Simulation summary

SevenNet-l3i5 (machine-learned potential) predicts that the Vac_O⁰ defect (site 2 of 8) in Mg4CdZn3O8 (P3m1) (48-atom cell, chemical potentials of the pure elements) has a ΔEf of 5.06 eV.
GGA-PBEsol gives the Vac_Ni⁰ defect in Co2Ni3Cu (P-3m1) (36-atom cell, chemical potentials of the pure elements) a ΔEf of 1.69 eV.
PET-OMat-S (machine-learned potential) gives the Ru_Ir⁰ defect in SrRuIrGa2 (I-4m2) (25-atom cell, chemical potentials of the pure elements) a ΔEf of 0.97 eV.
GGA-PBEsol gives a neutral Zn vacancy (4-fold site) in Sr2Ag4Zn3In (P-4m2) (30-atom cell, from the pure elements) (remark: doubtful: it relaxed to a cell whose proportions differ from the given one's by over 8%) a ΔEf of 0.81 eV.
mBEEF gives the O_i⁰ defect in Ta5Mo (P4/mmm) (in the molybdenum-rich limit, using a cell of 24 atoms) (remark: doubtful: it includes the strain energy of another functional's geometry) a ΔEf of -3.10 eV.
LDA gives the O_i⁰ defect in Y3Zn2Ga (P4/mmm) (24-atom cell, chemical potentials of the pure elements) (remark: doubtful: it includes the strain energy of another functional's geometry) a ΔEf of -5.03 eV.
HSE predicts that the Vac_Na⁰ defect in RbNa2Au3Bi2 (R-3m) (32-atom cell, chemical potentials of the pure elements) (remark: doubtful: it includes the strain energy of another functional's geometry) has a ΔEf of 1.53 eV.
HSE predicts that the Si_Co⁰ defect in Co3Al3Si (R-3m) (28-atom cell, chemical potentials of the pure elements) (remark: doubtful: it includes the strain energy of another functional's geometry) has a ΔEf of 2.34 eV.